First-principles data

Compound, Space group, System, Theory, Remark, Result
gallium(III) arsenide, -, Ta_Ga, DD-RSH-CAM, -, transition level above valence band (+2/+1) 0.23 eV; transition level below conduction band (+2/+1) 1.30 eV; transition level above valence band (+1/0) 0.61 eV; transition level below conduction band (+1/0) 0.91 eV
argutite (germania), -, N_O-F_O complex, r2SCAN, F_O–N_O(+4) may not be converged, transition level above valence band (+4/+1) -0.91 eV
olivine-type Mg2GeSe4, -, H_i, r²SCAN with HSE06 band edges, -, transition level above valence band (+1/-1) 1.73 eV; transition level below conduction band (+1/-1) 0.70 eV
zinc-blende SiGe, -, "F_i-Sn_Ge complex, alloy with ordered site occupancy", HSE06, -, transition level above valence band (+1/-1) 0.38 eV; transition level below conduction band (+1/-1) 0.71 eV
SrAgP, P63/mmc, Li_Sr, HSE06, -, transition level above valence band (0/-1) 0.00 eV; transition level below conduction band (0/-1) 0.89 eV
beta-lutetium pyrosilicate, -, Si_i, HSE06, -, transition level above valence band (+4/+2) 2.85 eV; transition level below conduction band (+4/+2) 3.69 eV; transition level above valence band (+2/+1) 4.06 eV; transition level below conduction band (+2/+1) 2.48 eV; transition level above valence band (+1/0) 4.50 eV; transition level below conduction band (+1/0) 2.04 eV
Ca2HfZrO6, P21/c, Nb_Zr, DD-RSH-CAM, -, transition level above valence band (+1/0) 4.95 eV; transition level below conduction band (+1/0) 2.30 eV; transition level above valence band (0/-1) 5.59 eV; transition level below conduction band (0/-1) 1.66 eV; transition level above valence band (-1/-2) 6.52 eV; transition level below conduction band (-1/-2) 0.73 eV
Sr2Zn2O2SeS, P3m1, "v_O, 1c site (2/3, 1/3, 0.94)", DD-RSH-CAM, further charges may be stable, transition level above valence band (+2/+1) 1.83 eV; transition level below conduction band (+2/+1) 2.16 eV; transition level above valence band (+1/0) 2.30 eV; transition level below conduction band (+1/0) 1.69 eV
BZO, I4/mcm, Zr_i, DD-RSH-CAM, further charges may be stable, transition level above valence band (0/-1) 5.16 eV; transition level below conduction band (0/-1) 0.66 eV; transition level above valence band (-1/-2) 5.49 eV; transition level below conduction band (-1/-2) 0.33 eV
ferroelectric LiTaO3, R3c, C on O's site, r²SCAN with HSE06 band edges, further charges may be stable, transition level above valence band (+4/-2) 3.40 eV; transition level below conduction band (+4/-2) 1.98 eV
α-aluminum oxide, -, Ge_Al, r²SCAN with HSE06 band edges, -, transition level above valence band (+1/-1) 5.65 eV; transition level below conduction band (+1/-1) 2.45 eV; transition level above valence band (-1/-2) 7.94 eV; transition level below conduction band (-1/-2) 0.16 eV; transition level above valence band (-2/-3) 8.01 eV; transition level below conduction band (-2/-3) 0.09 eV
monoclinic zirconium dioxide, -, Ca_Zr-Al_Zr complex, HSE06, the host may rearrange around Al_Zr–Ca_Zr(-1), transition level above valence band (-1/-3) 1.90 eV; transition level below conduction band (-1/-3) 3.30 eV
Cu2Al2SeS3, C2, N_Se, HSE06, further charges may be stable, transition level above valence band (0/-1) 0.51 eV; transition level below conduction band (0/-1) 2.34 eV
Mg2Ti3O8, P63mc, "v_Mg, Wyckoff site 2b, x = 1/3, y = 2/3, z = 0", r²SCAN with HSE06 band edges, -, transition level above valence band (+4/+3) 0.87 eV; transition level below conduction band (+4/+3) 3.52 eV; transition level above valence band (+3/+2) 1.31 eV; transition level below conduction band (+3/+2) 3.08 eV; transition level above valence band (+2/-2) 1.47 eV; transition level below conduction band (+2/-2) 2.92 eV
calcium selenogallate, Fddd, "v_Ga, Wyckoff position 32h (0.08, 0.3, 0.25)", HSE06, -, transition level above valence band (-1/-2) 1.67 eV; transition level below conduction band (-1/-2) 1.37 eV; transition level above valence band (-2/-3) 1.68 eV; transition level below conduction band (-2/-3) 1.35 eV
lanthanum oxytelluride, I4/mmm, O_Te, DD-RSH-CAM, -, transition level above valence band (+2/0) 0.89 eV; transition level below conduction band (+2/0) 2.17 eV; transition level above valence band (0/-1) 2.74 eV; transition level below conduction band (0/-1) 0.31 eV
bronze-phase titania, -, "C_O, Wyck. 4i, x/a = 0.26, y/b = 0, z/c = 0.15", HSE06, further charges may be stable, transition level above valence band (+4/-2) 3.13 eV; transition level below conduction band (+4/-2) 1.25 eV
CdBeS2, Pna21, Be_i, r²SCAN with HSE06 band edges, -, transition level above valence band (+2/+1) 2.33 eV; transition level below conduction band (+2/+1) 1.27 eV; transition level above valence band (+1/0) 2.90 eV; transition level below conduction band (+1/0) 0.70 eV; transition level above valence band (0/-1) 3.26 eV; transition level below conduction band (0/-1) 0.34 eV
HgZnS2, P-4m2, Hg vacancy, r²SCAN with HSE06 band edges, further charges may be stable, transition level above valence band (+2/0) 0.44 eV; transition level below conduction band (+2/0) 1.10 eV; transition level above valence band (0/-2) 0.59 eV; transition level below conduction band (0/-2) 0.94 eV
orthorhombic lutetium molybdate, -, Zr_Lu, r²SCAN with HSE06 band edges, further charges may be stable, transition level above valence band (+1/0) 4.67 eV; transition level below conduction band (+1/0) 0.82 eV
CoPSe, Pbca, I on Se's site, r²SCAN with HSE06 band edges, further charges may be stable, transition level above valence band (+1/0) 1.43 eV; transition level below conduction band (+1/0) 0.04 eV
cesium hexaiodotellurate, Fm-3m, H_i, r²SCAN+rVV10 with HSE06 band edges, further charges may be stable, transition level above valence band (+1/0) 1.00 eV; transition level below conduction band (+1/0) 0.77 eV
baddeleyite-type hafnia, -, Sc_Hf-N_O complex, PBE0, -, transition level above valence band (+2/+1) 2.01 eV; transition level above valence band (+1/-2) 2.52 eV
corundum-type indium(III) oxide, -, O_i, DD-RSH-CAM, -, transition level above valence band (+2/+1) 0.79 eV; transition level below conduction band (+2/+1) 2.91 eV; transition level above valence band (+1/0) 1.67 eV; transition level below conduction band (+1/0) 2.03 eV
InAsS4, I-4, v_S, DD-RSH-CAM, -, transition level above valence band (+2/+1) 0.88 eV; transition level below conduction band (+2/+1) 2.69 eV; transition level above valence band (+1/0) 1.02 eV; transition level below conduction band (+1/0) 2.55 eV; transition level above valence band (0/-1) 2.69 eV; transition level below conduction band (0/-1) 0.88 eV
silicon diselenide, I-42d, Si_i, r²SCAN+rVV10 with HSE06 band edges, -, transition level above valence band (+2/0) 1.39 eV; transition level below conduction band (+2/0) 1.89 eV; transition level above valence band (0/-1) 1.76 eV; transition level below conduction band (0/-1) 1.52 eV; transition level above valence band (-1/-2) 2.36 eV; transition level below conduction band (-1/-2) 0.92 eV
Y3Au3Bi4, I-43d, Y_Au, r²SCAN+rVV10 with HSE06 band edges, -, transition level above valence band (+2/+1) 0.35 eV; transition level below conduction band (+2/+1) 0.39 eV; transition level above valence band (+1/0) 0.56 eV; transition level below conduction band (+1/0) 0.19 eV
C2H8NNaO6P2, P-1, v_Na, HSE06, further charges may be stable, transition level above valence band (0/-1) 0.85 eV; transition level below conduction band (0/-1) 6.38 eV
triclinic bismuth niobate, -, H_i, DD-RSH-CAM, -, transition level above valence band (+1/0) 3.42 eV; transition level below conduction band (+1/0) 1.03 eV; transition level above valence band (0/-1) 4.13 eV; transition level below conduction band (0/-1) 0.32 eV
Zr3O3N2, Cm, "v_N, Wyckoff position 2a (0.56, 0, 0.36)", r²SCAN with HSE06 band edges, further charges may be stable, transition level above valence band (+3/+2) 1.70 eV; transition level below conduction band (+3/+2) 2.18 eV; transition level above valence band (+2/+1) 2.21 eV; transition level below conduction band (+2/+1) 1.67 eV
magnesium germanium nitride, I-42d, v_Mg, HSE06, further charges may be stable, transition level above valence band (-1/-2) 1.88 eV; transition level below conduction band (-1/-2) 2.08 eV
Cu3NbSe2S2, Cmm2, F on S's site, HSE06, -, transition level above valence band (+1/0) 1.43 eV; transition level below conduction band (+1/0) 0.89 eV